Computed values

Crystal & Symmetry & System & Functional & Result \\
\hline
Nd2O2(O2) & No. 12 & temperature: 300, carriers: electrons, doping: 19 & DFT (r2SCAN) & ratio of the maximum n-type power factor along the best axis to the worst-axis power factor at the same carrier concentration (AMSET, 300 K) 3.0; maximum n-type thermoelectric figure of merit at 300 K for an assumed κ_L 0.33; electron DP constant 1.0 eV; high-frequency dielectric constant ε_∞ used in the AMSET calculation 4.1; total (electronic + ionic) dielectric constant passed to AMSET 13.0; effective polar phonon energy 59 meV \\
MgAl2Te4 & No. 82 & temperature: 300, carriers: electrons, doping: 19 & DFT (r2SCAN) & ratio of the maximum n-type power factor along the best axis to the worst-axis power factor at the same carrier concentration (AMSET, 300 K) 1.1; maximum n-type thermoelectric figure of merit at 300 K for an assumed κ_L 0.30; electron DP constant 1.6 eV; high-frequency dielectric constant ε_∞ used in the AMSET calculation 6.3 \\
ZrNbO4F & No. 17 & temperature: 300, carriers: electrons, doping: 19 & DFT (r2SCAN) & ratio of the maximum n-type power factor along the best axis to the worst-axis power factor at the same carrier concentration (AMSET, 300 K) 12.4; maximum n-type thermoelectric figure of merit at 300 K for an assumed κ_L 0.27; electron DP constant 1.5 eV; high-frequency dielectric constant ε_∞ used in the AMSET calculation 4.3; total (electronic + ionic) dielectric constant passed to AMSET 26.1; effective polar phonon energy 67 meV \\
ordered AgIn0.5Al0.5O2 & No. 164 & temperature: 300, carriers: electrons, doping: 19 & DFT (r2SCAN) & ratio of the maximum n-type power factor along the best axis to the worst-axis power factor at the same carrier concentration (AMSET, 300 K) 1.5; maximum n-type thermoelectric figure of merit at 300 K for an assumed κ_L 0.12; electron DP constant 5.9 eV; high-frequency dielectric constant ε_∞ used in the AMSET calculation 5.2; total (electronic + ionic) dielectric constant passed to AMSET 9.8 \\